Calculated properties

formula	symmetry	theory	energy separation between the two highest valence bands [eV]
C<sub>15</sub>H<sub>10</sub>Br<sub>2</sub>N<sub>2</sub>O<sub>2</sub>	No. 2	r2SCAN+rVV10	0.14
RbAg3ZrSe4	P-43m	r2SCAN+rVV10	0.00
C12H17Cl2N2O3Re	P1	r2SCAN+rVV10	0.01
CdPbSr<sub>2</sub>Cl<sub>8</sub>	No. 10	r2SCAN+rVV10	0.58
Ga<sub>3</sub>RbBr<sub>8</sub>	No. 12	r2SCAN+rVV10	0.42
Bi3TiNbO9	P21	r²SCAN	0.23
KBa2IO6	R-3	r²SCAN	0.08
IrAgSrF<sub>6</sub>	No. 163	r²SCAN	0.00
La<sub>2</sub>Te<sub>4</sub>SO<sub>14</sub>	No. 2	r²SCAN	0.01
cesium beryllium borate fluoride	No. 155	r²SCAN	0.00
U<sub>5</sub>Rb<sub>4</sub>O<sub>16</sub>Cl<sub>2</sub>	No. 14	r²SCAN	0.00
GaYO<sub>3</sub>	No. 15	r²SCAN	0.16
SrLiCsCl<sub>4</sub>	No. 11	r2SCAN+rVV10	0.02
C<sub>12</sub>H<sub>21</sub>NO	No. 4	r2SCAN+rVV10	0.00
BaK<sub>6</sub>Cl<sub>8</sub>	No. 225	r2SCAN+rVV10	0.00
C<sub>12</sub>H<sub>17</sub>ClFNO	No. 4	r2SCAN+rVV10	0.01
C30H22F10N2O4	P-1	r2SCAN+rVV10	0.00
YAg3Co4O12	Im-3	r2SCAN+U	0.05
TlIBr	I4/mmm	r2SCAN+rVV10	0.00
ZnCdS<sub>2</sub>	No. 26	r²SCAN	0.00
KSmSe4	P4/nbm	r2SCAN+rVV10	0.70
SrNiN3	C2/m	r²SCAN	0.28
C<sub>6</sub>H<sub>6</sub>AgNO<sub>2</sub>	No. 14	r2SCAN+rVV10	0.00
SbO<sub>5</sub>As	No. 19	r²SCAN	0.00